Calculated properties

Compound & Theory & Magnetic moment per atom [μB per atom] \\
\hline
B2 ScPt & DFT-PBE & 0.0 \\